DFT results

formula & method & remark & result \\
\hline
rhombohedral Ga$_2$O$_3$(10$\bar{1}$1) grown on BeS(100), coincidence cell 2 & r2SCAN+rVV10 & - & work of separation 1.47 J/m²; shortest distance across 1.51 Å; interface dipole -0.383 eV \\
TaNi$_2$(001)/cubic C(100) interface, coincidence cell 2 & r2SCAN+rVV10 with HSE06 band edges & this method failed a lab check: a barrier's change between two metals on one substrate & electron barrier 4.53 eV; hole barrier 0.777 eV \\
Ag (111) on RbLaS2 (10-14), lattice match 2 & r2SCAN+rVV10 with HSE06 band edges & this method failed a lab check: a barrier's change between two metals on one substrate & electron barrier 0.975 eV; hole barrier 2.45 eV \\
Si(110)/BaSiO$_3$(001) interface & r2SCAN+rVV10 with HSE06 band edges & - & valence offset (film less substrate) 4.18 eV; conduction offset (film less substrate) -1.16 eV \\
Si$_2$CN$_4$(100)/Cu$_2$HgSiTe$_4$(110) interface & r2SCAN+rVV10 with HSE06 band edges & - & valence offset (film less substrate) -2.18 eV; conduction offset (film less substrate) 2.89 eV \\
F-43m InAs(110) on Cmcm BaPdS2(110) & r2SCAN+rVV10 with HSE06 band edges & - & valence offset (film less substrate) 0.462 eV; conduction offset (film less substrate) -0.450 eV \\
Al(110) grown on CuGaTe$_2$(110) & r2SCAN+rVV10 & this method failed a lab check: work of separation & work of separation 0.904 J/m² \\
NiSi(001) grown on Nd$_2$O$_2$S(0001) & r2SCAN+rVV10 & - & shortest distance across 1.71 Å; interface dipole 1.80 eV \\